Calculated properties

Calculations on the gas-phase dissociative ionization e⁻ + Hf(NMe2)2(OH) → Hf(NMe2)(OH)⁺ + NMe2 + 2 e⁻ with PBE0-D3(BJ)//ωB97X-D3(BJ) (remark: not checked against measurements) yield a thermochemical threshold at 0 K of 9.66 eV.
With PBE0-D3(BJ)//ωB97X-D3(BJ), we obtain for F atom elimination from MoFCl$_5$ upon gas-phase electron capture to leave the MoCl$_5$⁻ anion (remark: not checked against measurements) a thermochemical threshold at 0 K of -1.39 eV.
Calculations on the gas-phase dissociative electron attachment e⁻ + TaEtCl → TaEt + Cl⁻ with PBE0-D3(BJ)//ωB97X-D3(BJ) (remark: not checked against measurements; a ground state's spin is unsure) yield a thermochemical threshold at 0 K of 1.72 eV.
Calculations on the gas-phase ion-pair formation e⁻ + GaH2(NHtBu) → GaH2⁻ + NHtBu⁺ (rearranged) + e⁻ with PBE0-D3(BJ)//ωB97X-D3(BJ) (remark: not checked against measurements) yield a thermochemical threshold at 0 K of 7.41 eV.
Calculations on the gas-phase dissociative ionization e⁻ + MoOCl(NMe2) → MoO(NMe2)⁺ + Cl + 2 e⁻ with PBE0-D3(BJ)//ωB97X-D3(BJ) (remark: not checked against measurements; a ground state's spin is unsure) yield a thermochemical threshold at 0 K of 11.61 eV.
With r2SCAN-D4//ωB97X-D3(BJ), we obtain for F⁺ fragment ion production via e⁻ + TiF$_3$(OH) → TiF$_2$(OH) + F⁺ + 2e⁻ in the gas phase (remark: not checked against measurements) a thermochemical threshold at 0 K of 23.55 eV.
Calculations on I atom elimination from CrO$_2$I$_2$ upon gas-phase electron capture to leave the CrO$_2$I⁻ anion with r2SCAN-D4//ωB97X-D3(BJ) (remark: not checked against measurements; the double hybrid and the other functionals disagree) yield a thermochemical threshold at 0 K of -1.05 eV.
Calculations on the gas-phase dissociative electron attachment e⁻ + isoprene → CH2CHC(CH2)2 + H⁻ (parent molecule: 2-methyl-1,3-butadiene) with CCSD(T)//ωB97X-D3(BJ) (remark: not checked against measurements) yield a thermochemical threshold at 0 K of 3.14 eV.
With B2GP-PLYP-D3(BJ)//ωB97X-D3(BJ), we obtain for the gas-phase dissociative ionization e⁻ + GaMe(NiPr2) → Ga(NiPr2)⁺ + CH3 + 2 e⁻ (remark: not checked against measurements) a thermochemical threshold at 0 K of 8.13 eV.
Calculations on the gas-phase dissociative ionization e⁻ + Mo(NtBu)H2 → Mo(NtBu)H⁺ + H + 2 e⁻ with PBE0-D3(BJ)//ωB97X-D3(BJ) (remark: not checked against measurements) yield a thermochemical threshold at 0 K of 9.16 eV.
Calculations on the gas-phase dissociative ionization e⁻ + CF3COMe → CF3C(O)CH2 + H⁺ + 2 e⁻ (parent molecule: 1,1,1-trifluoroacetone) with CCSD(T)//ωB97X-D3(BJ) yield a thermochemical threshold at 0 K of 17.70 eV.
With r2SCAN-D4//ωB97X-D3(BJ), we obtain for the gas-phase dissociative ionization e⁻ + HfCp(NH2)2 → Hf(NH2)2 + Cp⁺ + 2 e⁻ (remark: not checked against measurements; the spin-orbit correction may lower a closed shell slightly too much) a thermochemical threshold at 0 K of 12.79 eV.
Calculations on gas-phase negative ion formation via e⁻ + MoO$_2$ClI → MoO$_2$Cl + I⁻ with B2GP-PLYP-D3(BJ)//ωB97X-D3(BJ) (remark: not checked against measurements) yield a thermochemical threshold at 0 K of 0.24 eV.
Calculations on the gas-phase dissociative ionization e⁻ + SnMeCl → SnCl + CH3⁺ + 2 e⁻ with CCSD(T)//ωB97X-D3(BJ) (remark: not checked against measurements) yield a thermochemical threshold at 0 K of 12.18 eV.
With ωB97M-V//ωB97X-D3(BJ), we obtain for the electron-induced dipolar dissociation of gaseous ZrCl$_2$(NH$_2$) into ZrCl$_2$⁺ and NH$_2$⁻ (remark: not checked against measurements) a thermochemical threshold at 0 K of 11.09 eV.
With B2GP-PLYP-D3(BJ)//ωB97X-D3(BJ), we obtain for the gas-phase dissociative ionization e⁻ + B(SiH3) → B + SiH3⁺ + 2 e⁻ (remark: not checked against measurements; a structure keeps a stray imaginary mode) a thermochemical threshold at 0 K of 10.44 eV.
Calculations on the gas-phase dissociative ionization e⁻ + Ru(allyl)I(CO)2 → Ru(allyl)(CO)2⁺ + I + 2 e⁻ with B2GP-PLYP-D3(BJ)//ωB97X-D3(BJ) (remark: not checked against measurements) yield a thermochemical threshold at 0 K of 9.55 eV.
Calculations on the gas-phase dissociative ionization e⁻ + Co(allyl)(CO)3 → Co(allyl)(CO)2 + CO⁺ + 2 e⁻ with PBE0-D3(BJ)//ωB97X-D3(BJ) (remark: not checked against measurements) yield a thermochemical threshold at 0 K of 15.03 eV.
With PBE0-D3(BJ)//ωB97X-D3(BJ), we obtain for the gas-phase ion-pair formation e⁻ + SnMe3(OAc) → SnMe3⁺ + OAc⁻ + e⁻ (remark: not checked against measurements) a thermochemical threshold at 0 K of 7.20 eV.
With CCSD(T)//ωB97X-D3(BJ), we obtain for the gas-phase DEA pathway from Be(OH)$_2$ to the fragment anion OH⁻ and its neutral counterpart Be(OH) (remark: not checked against measurements) a thermochemical threshold at 0 K of 4.20 eV.
Calculations on the gas-phase dissociative electron attachment e⁻ + nBu → C2H5⁻ + C2H4 (parent molecule: butyl radical) with CCSD(T)//ωB97X-D3(BJ) (remark: not checked against measurements) yield a thermochemical threshold at 0 K of 1.13 eV.
With CCSD(T)//ωB97X-D3(BJ), we obtain for the gas-phase dissociative electron attachment e⁻ + nBuNH2 → CH3CH2CH2CHNH2 + H⁻ (parent molecule: butylamine) (remark: not checked against measurements) a thermochemical threshold at 0 K of 3.19 eV.
With r2SCAN-D4//ωB97X-D3(BJ), we obtain for the gas-phase ion-pair formation e⁻ + GeMe2(OH)2 → GeMe(OH)2⁺ + CH3⁻ + e⁻ (remark: not checked against measurements) a thermochemical threshold at 0 K of 10.28 eV.
Calculations on dissociative electron ionisation of isolated CrO$_2$(OH)$_2$ (products: CrO$_2$(OH), OH⁺, 2 e⁻) with r2SCAN-D4//ωB97X-D3(BJ) (remark: not checked against measurements; the double hybrid and the other functionals disagree) yield a thermochemical threshold at 0 K of 16.78 eV.
Calculations on the gas-phase dissociative electron attachment e⁻ + SiMe2(NHSiMe3) → SiMe(NHSiMe3) + CH3⁻ with CCSD(T)//ωB97X-D3(BJ) (remark: not checked against measurements) yield a thermochemical threshold at 0 K of 2.04 eV.
With ωB97M-V//ωB97X-D3(BJ), we obtain for the gas-phase dissociative electron attachment e⁻ + Ge(OEt)3 → Ge(OEt)2⁻ + OEt (remark: not checked against measurements; a structure keeps a stray imaginary mode) a thermochemical threshold at 0 K of 1.14 eV.
With CCSD(T)//ωB97X-D3(BJ), we obtain for the gas-phase dissociative electron attachment e⁻ + AlH3(NEtMe2) → AlH2(NEtMe2)⁻ + H (remark: not checked against measurements) a thermochemical threshold at 0 K of 3.47 eV.
With ωB97M-V//ωB97X-D3(BJ), we obtain for dissociative electron ionisation of isolated Y(SH)$_2$ (products: Y(SH), SH⁺, 2 e⁻) (remark: not checked against measurements) a thermochemical threshold at 0 K of 13.91 eV.
Calculations on dissociative electron capture by Si(SiH$_3$) to form Si + SiH$_3$⁻ in the gas phase with CCSD(T)//ωB97X-D3(BJ) (remark: not checked against measurements) yield a thermochemical threshold at 0 K of 1.10 eV.
Calculations on gas-phase dissociative attachment (e + RhCl(NH$_2$) → NH$_2$ + RhCl⁻) with r2SCAN-D4//ωB97X-D3(BJ) (remark: not checked against measurements; a ground state's spin is unsure) yield a thermochemical threshold at 0 K of 0.95 eV.
With r2SCAN-D4//ωB97X-D3(BJ), we obtain for the gas-phase electron–SnH2(OH)2 collision process yielding the SnH(OH)2⁺ fragment ion, a neutral H atom and 2 free electrons (remark: not checked against measurements) a thermochemical threshold at 0 K of 10.66 eV.
With r2SCAN-D4//ωB97X-D3(BJ), we obtain for H⁺ fragment ion production via e⁻ + Si(O)H → SiO + H⁺ + 2e⁻ in the gas phase (remark: not checked against measurements) a thermochemical threshold at 0 K of 14.80 eV.